DFT results

Dy2O3 in Ia-3, cobalt on the dysprosium site, Wyckoff 8a site, 6-fold coordinated by O, mean neighbour distance 2.28 Å
functional: HSE
remark: this method missed its lab check on levels
ZPL (e⁻ capture at q = 0): 3.29 eV
reorganisation energy λ for electron capture by a centre of charge 0: 1.17 eV
⟨ħω⟩ (e⁻ capture, initial q = 0): 62 meV
Huang–Rhys factor S (lower bound, electron capture, q = 0): 18.9
classical NMP barrier (e⁻ capture, initial charge state 0): 0.96 eV
luminescence band maximum for radiative capture of an electron by the defect with charge 0: 2.12 eV

initially bare amorphous Al2O3 surface at an adsorbed HBr coverage of 9.9 nm⁻², 1.11 nm² supercell
functional: r2SCAN+rVV10
remark: a rebuilt layer, which a real surface needn't reach; one patch of a glass that a learned potential made
mean Bader charge of lifted surface Al bonded to 3 Br from the added atoms, before modification: 2.57 e
mean Bader charge after the modification, lifted surface Al bonded to 3 Br of the added atoms: 2.44 e
avg. Al–O backbond length, pre-modification (only bonds left intact, raised surface Al with 3 added Br attached): 1.697 angstrom
mean intact Al–O back-bond length after modification for a raised surface Al atom bound to 3 added Br: 1.827 angstrom

polar orthorhombic (Pca21) HfO2 with Y on 12.5% of the cation sites and compensating vacancies on 3.12% of the O sites, with the dopants filling adjacent cation planes in turn, normal to the polar phase's c axis, stress-free, Hf28Y4O62 cell, uniform polarization reversal with the polar and spacer layers swapping roles
functional: HSE06 on r2SCAN+rVV10 geometries
remark: not checked against measurements; a more distorted form of the stress-free polar phase is lower
ΔEsw (switching barrier): 32.4 meV per formula unit

Si, substitutional Ba dopant (Ba_Si), +1 charge state, 1 unpaired spin, Ba displaced from the lattice site on relaxation, without phonon-carrier scattering
functional: r2SCAN + T-matrix and Boltzmann transport
remark: this method missed its lab check on dopants that give free carriers; leaves out scattering by the defect's spin or reorientation; rough, as an atom is too loosely held to be harmonic
defect concentration at which κ_latt(300 K) is 10% below its defect-free value: 1.1e+18 cm^-3
defect concentration at which κ_latt(300 K) is 50% below its defect-free value: 2e+19 cm^-3

beta-Ga2O3, Li–N complex (Li_i–N_O), charge +1, spin 1/2, on the O site with 3 Ga at a mean 1.87 Å, about C1 symmetry, nucleus: O with 3 Ga at 1.81 to 1.94 Å, 2.94 Å from the atom with the most spin
functional: HSE
¹⁷O isotropic hyperfine coupling constant: -4.78 MHz
¹⁷O dipolar hyperfine coupling T (A∥ = a_iso + 2T): -4.23 MHz
¹⁷O quadrupole coupling constant: 6.35 MHz
EFG asymmetry (Vxx − Vyy)/Vzz: 0.01
∫(ρ↑ − ρ↓) dV over the atom's Voronoi cell: 0.023 electrons
PAW-sphere s spin population of the atom: 0.001 electrons

hydroxylated hexagonal La2O3(0001), with 10.0 OH per nm², surface O atom (bonded to 2 H and 2 La; donating 2 H bonds to O; 0.3 Å above the adsorbate-free surface's top heavy atom) beside reacted HCl (split into Cl (on La) and H (on O)), coverage 0.83 per nm²
functional: HSE06 ΔSCF on r2SCAN+rVV10 geometries
remark: its lab check passed, but had no case like this; one of several forms of this termination; the surface is metastable, as it has a lower form; the substrate's O line converged slowly; other products may be lower; a little less sure, as it converged slowly
O 1s BE shift from the substrate signal: 4.16 eV

the transition state for diffusion of C into the ferromagnetic Co(0001) surface, 2.1 C atoms/nm², between its most stable site on the surface and that up to 2.15 Å deep
functional: rev-vdW-DF2
perpendicular height of carbon measured from the outermost atoms of the clean surface: 0.17 angstrom
C–Co nearest-neighbour distance: 1.71 angstrom
Bader charge on C: -0.63 e
net change in the slab magnetic moment: -2.8 μ_B

vapor-phase conversion of TaH3F2 and SiH4 into TaH4F and SiH3F by exchange of ligands
functional: transition-state theory with Eckart tunneling on PW6B95-D3(BJ)//ωB97X-D3(BJ)
remark: not checked against measurements
log10 k_HPL at 100 °C (k in cm³/molecule/s): -26.0
log10 k_HPL at 200 °C (k in cm³/molecule/s): -23.4
log10 k_HPL at 300 °C (k in cm³/molecule/s): -21.7
log10 k_HPL at 400 °C (k in cm³/molecule/s): -20.4